Computed values

DFT-HSE06 gives a cadmium-on-gallium substitution next to a silicon-on-gallium substitution in wurtzite GaN [P6_3mc] (charge +1, spin 1/2, about C1 symmetry, nucleus: N with 3 Ga at 1.95 Å and 1 Cd at 2.27 Å, with the most spin) an isotropic part of the nitrogen-14 hyperfine tensor of 21.4 MHz, a ¹⁴N dipolar HFCC A_dip (A∥ = A_iso + 2A_dip) of 27.9 MHz, a ¹⁴N NQCC of 3.83 MHz, an asymmetry of the EFG tensor of 0.04, a Voronoi atomic spin population ρ of 0.578 electrons and a PAW-sphere s spin population of the atom of 0.015 electrons. DFT-HSE06 gives a cobalt-on-aluminum substitution in wurtzite AlN (charge -1, spin 3/2, about C3v symmetry, nucleus: N with 3 Al at 1.84 Å and 1 Co at 2.03 Å, 2.03 Å from the atom with the most spin) an isotropic part of the nitrogen-14 hyperfine tensor of 3.66 MHz, a ¹⁴N dipolar HFCC A_dip (A∥ = A_iso + 2A_dip) of 0.77 MHz, a ¹⁴N NQCC of 0.26 MHz, an asymmetry of the EFG tensor of 0.00, a Voronoi atomic spin population ρ of 0.056 electrons and a PAW-sphere s spin population of the atom of 0.004 electrons. DFT-HSE06 gives a chlorine-on-carbon substitution next to the nitrogen interstitial in 4H-SiC (4H polytype, charge -1, spin 1/2, on the hexagonal site of C, about Cs symmetry, nucleus: N with 3 Si at 1.77 to 1.85 Å, part of the defect, 4.09 Å from the atom with the most spin) an isotropic part of the nitrogen-14 hyperfine tensor of 1.11 MHz, a ¹⁴N dipolar HFCC A_dip (A∥ = A_iso + 2A_dip) of 0.26 MHz, a ¹⁴N NQCC of -2.16 MHz, an asymmetry of the EFG tensor of 0.11, a Voronoi atomic spin population ρ of 0.004 electrons and a l = 1 component of the spin population in the atom's PAW sphere of 0.003 electrons. DFT-HSE06 predicts that a hafnium-on-silicon substitution next to a magnesium-on-silicon substitution in β-Si3N4 (charge -1, spin 1/2, about Cs symmetry, nucleus: N with 3 Si at 1.72 to 1.74 Å, 2.73 Å from the atom with the most spin, mean of 2 alike) has an isotropic part of the nitrogen-14 hyperfine tensor of 1.78 MHz, a ¹⁴N dipolar HFCC A_dip (A∥ = A_iso + 2A_dip) of 1.29 MHz, a ¹⁴N NQCC of -2.30 MHz, an asymmetry of the EFG tensor of 0.13, a Voronoi atomic spin population ρ of 0.018 electrons and a PAW-sphere s spin population of the atom of 0.001 electrons. r²SCAN on HSE06 geometries gives a magnesium-on-aluminum substitution next to a nitrogen-on-oxygen substitution in alpha-Al2O3 (charge +1, spin 1/2, about C1 symmetry, nucleus: N with 1 O at 1.42 Å, 2 Al at 1.93 to 2.06 Å and 1 Mg at 2.15 Å, part of the defect and with the most spin) (remark: in a test radical the isotropic part was over 25% off the all-electron value) an isotropic part of the nitrogen-14 hyperfine tensor of 54.5 MHz and a ¹⁴N dipolar HFCC A_dip (A∥ = A_iso + 2A_dip) of 39.5 MHz. DD-PBE0 on HSE06 geometries predicts that an aluminum-on-silicon substitution next to an aluminum-on-silicon substitution in sinoite (Si2N2O) (charge +1, spin 3/2, about C1 symmetry, nucleus: N with 1 Si at 1.74 Å and 2 Al at 1.86 to 1.88 Å, with the most spin) has an isotropic part of the nitrogen-14 hyperfine tensor of 9.24 MHz, a ¹⁴N dipolar HFCC A_dip (A∥ = A_iso + 2A_dip) of 12.8 MHz, a ¹⁴N NQCC of 5.54 MHz and a Voronoi atomic spin population ρ of 0.882 electrons. PBEsol on HSE06 geometries predicts that a beryllium-on-boron substitution next to a carbon-on-nitrogen substitution in hexagonal BN (at the measured lattice, charge 0, spin 1, about C2v symmetry, nucleus: N with 2 B at 1.41 to 1.42 Å and 1 Be at 1.51 Å, 2.75 Å from the atom with the most spin, mean of 2 alike) (remark: the ground state is unsure) has an isotropic part of the nitrogen-14 hyperfine tensor of 2.85 MHz, a ¹⁴N dipolar HFCC A_dip (A∥ = A_iso + 2A_dip) of 1.42 MHz, a ¹⁴N NQCC of -1.72 MHz and a Voronoi atomic spin population ρ of 0.053 electrons. r²SCAN on HSE06 geometries gives an aluminum-on-zirconium substitution next to a nitrogen-on-oxygen substitution in ordered Hf0.5Zr0.5O2 [Pc] (polar orthorhombic phase, Hf and Zr in alternate (001) planes, charge +3, spin 1/2, on the O site with 1 Hf and 2 Zr at a mean 2.11 Å, about C1 symmetry, nucleus: N with 2 O at 1.32 to 1.35 Å and 1 Al at 1.94 Å, part of the defect and with the most spin) (remark: in a test radical the isotropic part was over 25% off the all-electron value) an isotropic part of the nitrogen-14 hyperfine tensor of 55.4 MHz and a ¹⁴N dipolar HFCC A_dip (A∥ = A_iso + 2A_dip) of 35.3 MHz. DD-PBE0 on HSE06 geometries predicts that a nitrogen-on-oxygen substitution next to a silicon-on-yttrium substitution in cubic Y2O3 [Ia-3] (charge -1, spin 1/2, on the Y site with 6 O at a mean 2.28 Å, about C1 symmetry, nucleus: N with 1 Si at 1.74 Å and 3 Y at 2.41 to 2.47 Å, part of the defect, 4.38 Å from the atom with the most spin) (remark: this charge is never the stable one) has an isotropic part of the nitrogen-14 hyperfine tensor of 0.93 MHz, a ¹⁴N dipolar HFCC A_dip (A∥ = A_iso + 2A_dip) of 0.09 MHz, a ¹⁴N NQCC of 1.34 MHz and a Voronoi atomic spin population ρ of 0.001 electrons. DFT-HSE06 gives an aluminum-on-titanium substitution next to a nitrogen-on-oxygen substitution in anatase (TiO2) (charge +1, spin 1/2, about Cs symmetry, nucleus: N with 1 O at 1.33 Å, 1 Al at 1.88 Å and 1 Ti at 1.95 Å, part of the defect and with the most spin) an isotropic part of the nitrogen-14 hyperfine tensor of 26.0 MHz, a ¹⁴N dipolar HFCC A_dip (A∥ = A_iso + 2A_dip) of 34.1 MHz, a ¹⁴N NQCC of -4.91 MHz, an asymmetry of the EFG tensor of 0.81, a Voronoi atomic spin population ρ of 0.644 electrons and a PAW-sphere s spin population of the atom of 0.017 electrons. PBEsol on HSE06 geometries predicts that a nitrogen-on-oxygen substitution next to a nitrogen-on-oxygen substitution in hafnon (HfSiO4) (charge -1, spin 1/2, about C1 symmetry, nucleus: N with 1 Si at 1.65 Å and 2 Hf at 2.03 to 2.19 Å, part of the defect, 2.74 Å from the atom with the most spin) (remark: this charge is never the stable one) has an isotropic part of the nitrogen-14 hyperfine tensor of 10.4 MHz, a ¹⁴N dipolar HFCC A_dip (A∥ = A_iso + 2A_dip) of 10.8 MHz, a ¹⁴N NQCC of 1.80 MHz and a Voronoi atomic spin population ρ of 0.228 electrons. PBEsol on HSE06 geometries predicts that a magnesium-on-hafnium substitution next to a nitrogen-on-oxygen substitution in monoclinic HfO2 (charge 0, spin 1/2, on the O site with 3 Hf at a mean 2.08 Å, about C1 symmetry, nucleus: N with 1 O at 1.37 Å, 2 Hf at 2.21 to 2.24 Å and 1 Mg at 2.37 Å, part of the defect and with the most spin) has an isotropic part of the nitrogen-14 hyperfine tensor of 19.5 MHz, a ¹⁴N dipolar HFCC A_dip (A∥ = A_iso + 2A_dip) of 32.2 MHz, a ¹⁴N NQCC of -6.20 MHz and a Voronoi atomic spin population ρ of 0.631 electrons.